DFT results

Q: What does DFT-HSE06 give for In₃AlNAs₃ [Cm, #8]?
A: The atomic volume is 23.2 Å³ per atom.